First-principles data

Compound	Space group	System	Theory	Remark	Result
BaSrPdAg	Amm2	+2% biaxial strain in the (001) plane, other dimensions held	vdW-DF-cx	-	electronic density of states near the Fermi level (within about 0.2 eV) 0.512 states/eV per atom; ⟨v_F⟩ 5.003 10⁵ m/s; strain energy per atom 6.239 meV/atom; average of the two in-plane principal stresses (tension taken as positive) 1.597 GPa
Ni1 W1	Pmma, No. 51	-	HSE	-	electronic density of states near the Fermi level (within about 0.2 eV) 0.544 states/eV per atom; ⟨v_F⟩ 4.709 10⁵ m/s
CoSi2	I4/mcm	-	GGA-PBEsol	-	electronic density of states near the Fermi level (within about 0.2 eV) 0.343 states/eV per atom
P1 Sc1 Ta1	P4/nmm, No. 129	-	TPSS	-	electronic density of states near the Fermi level (within about 0.2 eV) 0.521 states/eV per atom
MAX-phase V2GaC	-	-	r2SCAN+rVV10	-	electronic density of states near the Fermi level (within about 0.2 eV) 0.566 states/eV per atom
Mo1 Ru2 Zr3	P4/mmm, No. 123	-	r²SCAN	-	electronic density of states near the Fermi level (within about 0.2 eV) 0.664 states/eV per atom
La2 P2 Pd1 Pt1	P-6m2, No. 187	+2% biaxial strain in the (0001) plane, other dimensions held	r²SCAN	-	electronic density of states near the Fermi level (within about 0.2 eV) 0.233 states/eV per atom; strain energy per atom 15.61 meV/atom; average of the two in-plane principal stresses (tension taken as positive) 5.576 GPa
Fe1 Nb3	Fm-3m, No. 225	-	mBEEF	doubtful: a missing or small moment may come from starting with too little spin, or none	electronic density of states near the Fermi level (within about 0.2 eV) 0.780 states/eV per atom; ⟨v_F⟩ 3.905 10⁵ m/s